{"formula": "Ga2O3 in the amorphous phase", "case": "Ga atom (bonded to 5 O at 1.81 to 2.18 Å), defect-free, quenched sample 8", "xc": "HSE06 on r²SCAN geometries", "remark": "such values missed their lab check; a learned potential made the glass", "⁷¹Ga C_Q [MHz]": -13.9}
{"formula": "substitutional Ag impurity at a lattice site 2.3 Å beneath the (10-11) surface of Ru", "xc": "r²SCAN+rVV10 on rescaled rev-vdW-DF2 geometries", "remark": "the same calculation in rev-vdW-DF2 missed its lab check on pure metals", "substitution energy of Ag for Ru relative to bulk Ag and bulk Ru [eV]": 2.27, "segregation energy relative to the equivalent site 4.4 Å below the surface (negative if this site is favored) [eV]": 0.42}
{"formula": "c-indium oxide", "case": "defect pair of a substitutional N impurity at the O site and a substitutional Ga impurity at the In site, charge 0, spin 1/2, on the In site with 6 O at a mean 2.19 Å, about C1 symmetry", "xc": "DD-PBE0 on HSE06 geometries", "combined contribution of all gallium atoms to the net spin magnetisation [electrons]": -0.01, "combined contribution of all indium atoms to the net spin magnetisation [electrons]": 0.00, "combined contribution of all nitrogen atoms to the net spin magnetisation [electrons]": 0.84, "combined contribution of all oxygen atoms to the net spin magnetisation [electrons]": 0.17}
{"formula": "hydroxylated MgO(111) with 13.1 bridging OH per nm²", "case": "etch step *Mg + *OH + HCl(g) + H2O(g) → *Mg-Cl + H2O(g) + H2O(g) (HCl turning OH into H2O, with H2O as the proton's relay), 0.91 nm² cell", "xc": "HSE06-D3(BJ)//r²SCAN+rVV10", "remark": "the saddle covers only a later part of the step; the saddle may be that of another motion", "calculated HOMO–LUMO gap of the thin slab at the transition state, including surface states [eV]": 3.81}
{"formula": "tetragonal strontium titanate", "case": "substitutional Cu impurity at the Ti site, net spin 1 μB at charge 0 and 2 μB at charge -1, in a metastable form at charge 0", "xc": "HISS", "remark": "may be a broken-symmetry spin state; depends on the cell's size; may include a distortion of the host itself", "mass-weighted lattice relaxation ΔQ between the 0 and -1 charge states [amu^½ Å]": 2.63, "peak atomic displacement for the 0/-1 charge-state pair [angstrom]": 0.16}
{"formula": "amorphous In3GaZn2O8 capped with amorphous HfO2", "case": "interstitial O (charge -2; 2.7 Å into the amorphous HfO2 from the interface; nearest its centre are O at 0.0 Å, Hf at 2.1 Å and Hf at 2.1 Å) in a stack", "xc": "PBEsol on HSE06 geometries", "remark": "atoms' shifts narrowly missed their lab check; one small model of the interface; includes a wider rearrangement of the stack; atoms move off their sites", "change in initial-state O 1s binding energy caused by the defect at one atom 3.6 Å from its centre [eV]": -0.14, "change in initial-state Hf 4f binding energy caused by the defect at one atom 3.7 Å from its centre [eV]": -0.17, "change in initial-state Zn 2p binding energy caused by the defect at one atom 3.8 Å from its centre [eV]": -0.26}
{"formula": "intermediate in the aqueous oxidation of the Si-H bond of Si(SiH3)(OH)2-H (a cluster model of silicon) by H2O2 with HCl", "case": "3 further explicit waters, etchant at 1 mol/L, its parts already together, multistep oxidation; at this point: adduct", "xc": "ωB97M-V/SMD//B3LYP-D4", "Wiberg bond index of the Si–H bond to the leaving group": 0.88, "IAO atomic charge at the Si centre [e]": 1.18, "leaving-hydrogen IAO charge [e]": -0.18}
{"formula": "tetragonal ordered Ga0.5Al0.5Sb", "sg": "No. 115", "case": "substitutional Rh impurity at the Ga site, an ordered alloy", "xc": "DD-RSH-CAM", "nearest-neighbour Rh–Sb distance, charge state -2 [angstrom]": 2.57, "Δr(Rh) from the lattice site, q = -2 [angstrom]": 0.21}
{"formula": "V2N", "sg": "P-31m", "case": "Os migration by the interstitial mechanism", "xc": "RPBE on r²SCAN geometries", "remark": "not checked against measurements", "migration barrier within the (001) plane [eV]": 2.25, "3D migration barrier [eV]": 2.93, "dissolution energy of Os at the rate-limiting saddle point (reference: bulk osmium) [eV]": 7.45}
{"formula": "cubic Y2O3", "sg": "Ia-3", "case": "Si on Y's site next to interstitial H, charge 0, C3 symmetry", "xc": "RPBE at r²SCAN's lattice", "remark": "the structure may be metastable in r2SCAN", "length of the defect's Si-H bond [angstrom]": 1.457}
{"formula": "Mn_2 on clean C54 TiSi2(001)", "case": "lowest flat-lying form", "xc": "r²SCAN+rVV10", "remark": "the thin slab distorts; the surface is metastable, as it has a lower form", "shortest intracluster Mn–Mn distance [angstrom]": 2.85, "shortest interatomic distance to Si in the surface [angstrom]": 2.41, "Bader net charge on the supported cluster (positive = electron-deficient) [e]": 0.29, "Σm_Hirshfeld over the cluster atoms (spin only) [Bohr magnetons]": 8.0, "E_adh, frozen free-cluster reference (positive = bound) [eV]": 5.23}
{"formula": "tetragonal ordered Mg0.5Zn0.5Se", "sg": "No. 115", "case": "Mn interstitial, an ordered alloy, with the pure elements as reservoirs", "xc": "r²SCAN+rVV10 with HSE06 band edges", "remark": "a lower state may be missing; not checked against measurements", "formation energy with the Fermi level at midgap [eV]": 0.78, "favored charge state for the Fermi level at the gap center [e]": 2}
{"formula": "o-phase Hf0.5Zr0.5O2(100) on an amorphous Al2O3 layer", "case": "O atom (bonded to 3 Al at 1.77 to 1.85 Å; 2.7 Å from the defect's centre; 2.4 Å into the amorphous Al2O3 from the interface) at an O vacancy (charge -1; spin moment 1 μB; at the interface) in a stack", "xc": "PBEsol ΔSCF on HSE06 geometries", "remark": "atoms' shifts narrowly missed their lab check; one small model of the interface; the alloy is an ordered stand-in; includes this model's interface dipole", "initial-state (ground-state) contribution to the O 1s CLS vs. the mean line in pristine orthorhombic Hf0.5Zr0.5O2 [eV]": -0.60, "screening part of the O 1s XPS chemical shift, measured from the mean line position within the orthorhombic Hf0.5Zr0.5O2 with the defect absent [eV]": 0.79}
{"formula": "amorphous In-Zn-O with In:Zn = 5:1", "case": "O atom (bonded to 3 In and 1 Zn; 3.48 Å from the defect) at interstitial H (charge +1; as a hydroxyl; nearest metals Zn at 2.5 Å, In at 2.6 Å, In at 2.6 Å, In at 3.0 Å and Zn at 3.2 Å)", "xc": "HSE06 on r²SCAN geometries", "remark": "such values missed their lab check; a learned potential made the glass", "C_Q(¹⁷O) [MHz]": 1.98}
{"formula": "intragranular diffusion of O in bulk Ir", "xc": "RPBE+D4", "remark": "the same calculation in r2SCAN missed its lab check", "E_a (diffusion, incl. any defect formation) [eV]": 2.42}
{"formula": "GeS2 glass", "case": "one CO2 molecule, at one cell's bottleneck, centred 1.87 Å from the nearest atom of the undisturbed glass, closest contact O to S 2.87 Å", "xc": "r²SCAN+rVV10", "remark": "not checked against measurements; a learned potential made the glass; a structure isn't fully relaxed", "overall diffusion barrier along the optimal minimum-energy path (MEP) through the glass, referenced to the lowest-energy site [eV]": 0.75}
{"formula": "Nb–O bond cleavage in NbO(OH)2-ONbO(OH)2 (a cluster model of Nb2O5) by HF2⁻ in aqueous solution", "case": "3 further explicit waters, etchant at 1 mol/L, a path on which the metal first binds the new group", "xc": "ωB97M-V/SMD//B3LYP-D4", "remark": "this method missed its lab check; rough, as its top isn't a saddle; the metal has fewer neighbors than in many solids, so may react far more easily than its film; the metal may hold too few waters; ωB97M-V's barriers on metals are below measured ones; forms with a further bridge, which can be much lower, were left out", "gas-phase electronic energy component of the Gibbs free energy of activation at 25 °C [kJ mol⁻¹]": 172.5, "solvation contribution to the Gibbs free energy of activation (implicit solvent, 25 °C) [kJ mol⁻¹]": -114.7, "zero-point correction to the Gibbs free energy barrier at 25 °C [kJ mol⁻¹]": -5.5, "thermal enthalpy contribution to the Gibbs free energy of activation at 25 °C [kJ mol⁻¹]": 0.1, "entropy term (-TΔS) of the free energy barrier at 25 °C [kJ mol⁻¹]": -1.7}
{"formula": "amorphous In-Ga-O with In:Ga = 1:2", "case": "Ga atom (bonded to 4 O; 2.89 Å from the defect) at an O vacancy holding one H (charge -1; as H on metal; the missing O was bonded to 2 In and 1 Ga; nearest metals In at 1.6 Å, Ga at 1.8 Å, In at 2.5 Å, Ga at 3.1 Å and Ga at 3.3 Å)", "xc": "LAK on r²SCAN geometries", "remark": "such values missed their lab check; a learned potential made the glass; metals trap two of the electrons, and in HSE06 such forms are almost never as stable as charge +1", "⁷¹Ga C_Q [MHz]": -15.2}
{"formula": "a regular Si atom (as a self-trapping site) near the interface of SiO2 on Si3N4", "case": "2.4 Å into the amorphous Si3N4 from interface 1, at a site bonded to 4 N", "xc": "hybrid DFT (HSE06)", "remark": "one site in one model; this method missed its lab check", "U_eff = E(q+1) + E(q−1) − 2E(q) at q = -1 [eV]": 0.82}
{"formula": "a-SiC:H with 42 at.% H (modeled as Si40C44H60)", "case": "reaction Si-C + HBr → Si-Br + H-C of one molecule with one Si-C bond, at one 1.9 Å bond picked for a low transition state, with the attacked Si bonded to 4 C, and the leaving C to 4 Si at angles of 84°, 104° and 136° to the bond", "xc": "PBE0-D3(BJ) on r²SCAN+rVV10 geometries", "remark": "the glass is a bond-switching model; the molecule is no longer intact at the start", "calculated Γ–Γ gap of the periodic cell at the reactant-complex geometry [eV]": 4.49}
{"formula": "aluminum nitride", "case": "defect pair of a missing N atom and a substitutional Sc impurity at the Al site, charge +2, spin 1/2, about Cs symmetry, nucleus: Al with 4 N at 1.88 to 1.93 Å, 5.36 Å from the atom with the most spin, mean of 2 alike", "xc": "DD-PBE0 on HSE06 geometries", "²⁷Al C_Q [MHz]": 3.73, "integrated spin magnetization in the atom's Voronoi volume [electrons]": 0.004}
{"formula": "Pca2_1 ZrO2 (011) slab in vacuum (8 cation layers)", "case": "polar axis c, with 1 H2O taken up on each face per 38 Å² cell", "xc": "r²SCAN+rVV10", "remark": "this method missed its lab check; includes the effect of the field from its faces' net charge; the bare film is only metastable; it may have no barrier to the lower form; only metastable", "E_ads per H2O on the clean slab (negative if exothermic) [eV]": -1.953}
{"formula": "bare Ge(111), with adatoms and rest atoms (2×2)", "case": "etch step CH2F2(g) → CH2F (on 1 Ge) + F (on 1 Ge) (CH2F2 breaking its C-F bond), 1.66 nm² cell", "xc": "HSE06-D3(BJ)//r²SCAN+rVV10", "remark": "not checked against measurements", "energy barrier from the adsorbed reactants to the transition state [eV]": 1.41, "TS energy relative to isolated reactants [eV]": 1.18, "backward activation energy E_a,b [eV]": 2.64, "overall activation barrier ΔE‡ (largest uphill difference between any state and a subsequent one) [eV]": 1.41}
{"formula": "heavily doped InSb (F-43m) with 6.25% substitution of In by Zn ([Zn] = 9.0×10²⁰ cm⁻³)", "case": "periodic array of neutral dopants, at the undoped r2SCAN+rVV10 lattice, no spin-orbit coupling", "xc": "HSE06 on r²SCAN geometries", "remark": "not checked against measurements", "M_rms·V_cell for dopant scattering of holes (q = 0.68 Å⁻¹, states 0.27 eV from E_v) [eV Å³]": 37}
{"formula": "cubic diamond (carbon)", "case": "defect pair of a C self-interstitial and substitutional S, charge +2, C1 symmetry, local vibrational mode: the 3rd highest of 3 found about its light atoms, mostly of atoms other than the defect's C", "xc": "HSE06 at r²SCAN's lattice", "harmonic wavenumber ν̃ [cm-1]": 1521}
{"formula": "the aqueous cleavage of the Si-Br bond of Si(SiH3)3-Br (a cluster model of silicon after a halogen's etch) by HF", "case": "1 further explicit water, etchant at 1 mol/L, associative path", "xc": "ωB97M-V/C-PCM//B3LYP-D4", "remark": "this method missed its lab check", "Gibbs free energy barrier at 25 °C (largest rise from the reactants or any preceding minimum) [kJ mol⁻¹]": 45.9, "lg(k/s⁻¹) per bond from Eyring theory at 25 °C and c(etchant) = 1 mol/L": 4.8}
{"formula": "amorphous Ga-Zn oxide (Ga:Zn = 2:1)", "case": "O atom (neighbours Zn at 1.83 Å (which has 3 O), Zn at 1.87 Å (4 O), Zn at 1.89 Å (4 O)), defect-free, quenched sample 6, 1 eV broadening, energy scale calibrated to ZnO's measured peak", "xc": "r²SCAN with half a core hole", "remark": "not checked against measurements; a learned potential made the glass", "O K-edge XANES peak height (absolute cross section, peak 1 of 2) [Mb]": 1.15, "maximum cross-section σ_max of O K-edge absorption peak 2 of 2 [Mb]": 0.63}
{"formula": "gaseous InMe2(OCH2CF3)", "case": "name: dimethyl(2,2,2-trifluoroethoxo)indium", "xc": "G0W0@ωB97X-D3(BJ)//ωB97X-D3(BJ)", "ionisation energy of occupied level 1, counted from the highest, degenerate levels grouped [eV]": 9.8}
{"formula": "the reaction Sc(cyclo[CCHCHCHCH])(Cp)* → Sc(Cp)* + cyclo[CCHCHCHCH]* on Sc/Si-terminated ScSi(010) (axes c < a < b)", "xc": "harmonic transition-state theory on RPBE//rev-vdW-DF2", "remark": "a much lower path may exist; no saddle, and the path may rise further", "200 °C forward rate constant, log10(k/s⁻¹)": -9.5, "300 °C forward rate constant, log10(k/s⁻¹)": -5.4, "400 °C forward rate constant, log10(k/s⁻¹)": -2.5, "log10 of the reverse reaction rate per site in s⁻¹ at unit coverages and 300 °C": 5.0}
{"formula": "α-cristobalite SiO2(101) with 4.9 single silanols per nm²", "case": "band of the O-C stretch of CH3 bonded to O (mixed with the Hf-O stretch of O bonded to C and Hf; the highest in wavenumber of 3 such; one mode per cell) at the reacting site before the step O-Hf(OMe)3* → O-HfH(OMe)2* + H2C=O (earlier: Hf(OMe)4 monomer binds at O-H and loses OMe as MeOH), 1.6 nm² cell", "xc": "DFT (PBEsol)", "d_avg of the bonds involved in the stretching mode [angstrom]": 1.395}
{"formula": "4H-silicon carbide", "case": "substitutional Pt impurity at the Si site, 4H polytype, charge -2, spin 1, on the hexagonal site of Si, about C3v symmetry, nucleus: C with 4 Si at 1.86 to 1.90 Å, 4.78 Å from the atom with the most spin, mean of 3 alike", "xc": "r²SCAN on HSE06 geometries", "remark": "the ground state is unsure", "integrated spin magnetization in the atom's Voronoi volume [electrons]": 0.004}
{"formula": "gallium arsenide", "case": "defect pair of a substitutional O impurity at the As site and a substitutional N impurity at the As site, charge 0, spin 1/2, about Cs symmetry, nucleus: As with 4 Ga at 2.45 to 2.46 Å, 6.28 Å from the atom with the most spin, mean of 2 alike", "xc": "DD-PBE0 on HSE06 geometries", "remark": "this charge is never the stable one", "integrated spin magnetization in the atom's Voronoi volume [electrons]": 0.016}